Simulation summary

Si (space group Fd-3m), Tl on Si's site at the 90° Shockley partial, Burgers vector 1/6⟨112⟩, line along ⟨110⟩, glide plane (111), core structure: glide set, with the single-period reconstruction, one defect per 15.4 Å of line by DFT (r2SCAN) (remark: not checked against measurements) → charge transition level ε(0/-1) in the bulk, relative to the VBM 0.11 eV
aluminum phosphide (AlP) (space group F4̄3m, cubic), Cd_Al substitutional defect at a 30° Shockley partial with P core, Burgers vector 1/6⟨112⟩, line along ⟨110⟩, glide plane (111), core structure: glide set, with its core atoms paired along the line, one defect per 15.5 Å of line by DFT (r2SCAN) (remark: not checked against measurements) → charge transition level ε(0/-1) in the bulk, relative to the VBM 0.22 eV
SiC (space group F-43m), Cu on Si's site at the Si core of the 90° Shockley partial, Burgers vector 1/6⟨112⟩, line along ⟨110⟩, glide plane (111), core structure: glide set, with the double-period reconstruction, one defect per 12.3 Å of line by HSE06 on r2SCAN geometries (remark: not checked against measurements) → charge transition level ε(-1/-2) in the bulk, relative to the VBM 1.93 eV
BN (space group F4̄3m, cubic), substitutional B on the N site at a perfect screw dislocation, 1/2⟨110⟩ Burgers vector, ⟨110⟩ line direction, most stable core configuration found, defect spacing 10.2 Å along the line by DFT (r2SCAN) (remark: not checked against measurements) → charge transition level ε(0/-2) at the dislocation core, relative to the bulk VBM 3.35 eV, charge transition level ε(+1/0) in the bulk, relative to the VBM 0.90 eV, charge transition level ε(0/-1) in the bulk, relative to the VBM 1.91 eV, charge transition level ε(-1/-2) in the bulk, relative to the VBM 3.31 eV